HSE06-D3(BJ)//r2SCAN+rVV10 gives the reaction O-H* + In(NMe2)3 → O-In(NMe2)2* + HNMe2 (first ligand exchange) on α-Al2O3(0001) hydroxylated to 15.3 bridging OH/nm² (simulation box cross-sectional area: 1.37 nm2) (remark: not checked against measurements) a reactant adsorption energy (negative if bound) of -2.55 eV, an energy of reaction ΔEr (reactants and products both separated) of -1.82 eV, an E(separated products) − E(separated reactants) at the best site found of -1.92 eV, an energy of the adsorbed products relative to the separated reactants, prior to desorption of -2.73 eV and a ΔE for desorption of the volatile product of 0.91 eV. PBEsol + Landauer transport predicts that zinc on the Ru sublattice at the Σ3 (111)[1-10] symmetric tilt grain boundary in RuAl with the CsCl structure (areal solute density 3.24 atoms/nm²) (remark: the same calculation in r2SCAN missed its lab check on pure metals' clean boundaries; may not be converged) has a change in specific resistance relative to the clean grain boundary of 0.46 fΩ m², a Sharvin-corrected specific resistance of 1.96 fΩ m², an average probability of electron reflection of 73.1 % and a Landauer conductance per unit cross-sectional area of 0.3728 ×10¹⁵ S/m².